DFT results

NaCeTe2 (space group R-3m)
functional: HSE06
theoretical energy band gap: 2.10 eV

triclinic Na2Ni2NpSe4 (space group P-1, No. 2)
functional: HSE06
theoretical energy band gap: 1.30 eV

orthorhombic YMnGaO5 (space group Pbam, No. 55)
functional: HSE06
theoretical energy band gap: 3.38 eV

monoclinic Co2Mn3S8 (space group C2/m, No. 12)
functional: r²SCAN
theoretical energy band gap: 0.61 eV

orthorhombic Cs2Au2VTe4 (space group C222, No. 21)
functional: HSE06
theoretical energy band gap: 0.79 eV

Sr2Ru3O10 (space group P-1)
functional: HSE06
theoretical energy band gap: 1.20 eV

trigonal CsCrOsO6 (space group P312, No. 149)
functional: HSE06
theoretical energy band gap: 1.20 eV

cubic Mn3Sn (space group Pm-3n, No. 223)
functional: r²SCAN
theoretical energy band gap: 0.00 eV
experiment: Mn3Sn (P63/mmc): band gap 0 eV (a metal, no gap)

triclinic MgCo4P12O36 (space group P1, No. 1)
functional: HSE06
theoretical energy band gap: 0.07 eV

tetragonal BaAcMnO4 (space group I4mm, No. 107)
functional: HSE06
theoretical energy band gap: 0.00 eV

Li2CuPdF6 (space group P1)
functional: HSE06
theoretical energy band gap: 3.93 eV

K2Cr2UTe6 (space group C2/m)
functional: HSE06
theoretical energy band gap: 0.84 eV